Computed values

With HSE06, we obtain for BaTl2Te4 (space group Cccm) a density of 6.348 g/cm³, a mean distance to the nearest neighbour of 2.957 Å, a lattice constant a of 7.318 Å, a lattice constant b of 12.18 Å, a lattice constant c of 12.40 Å and a mean distance from the Tl site to its 4 nearest neighbours of 2.883 Å. With r2SCAN, we obtain for Sc3InY2N6 (space group P3m1) a density of 5.592 g/cm³, a mean distance to the nearest neighbour of 2.315 Å, a lattice constant a of 3.306 Å, a lattice constant c of 16.05 Å and a mean distance from the Y site to its 6 nearest neighbours of 2.385 Å. With r2SCAN+D3(BJ), we obtain for SbH (space group Ama2) a density of 4.994 g/cm³, a mean distance to the nearest neighbour of 1.727 Å, a lattice constant a of 4.349 Å, a lattice constant b of 4.636 Å, a lattice constant c of 8.098 Å and a mean distance from the Sb site to its first shell of neighbours of 1.727 Å. Calculations on BeHg3S4 (space group I-42m) with HSE06 yield a density of 6.871 g/cm³, a mean distance to the nearest neighbour of 2.289 Å, a lattice constant a of 5.651 Å, a lattice constant c of 11.19 Å and a mean distance from the S site to its first shell of neighbours of 2.128 Å.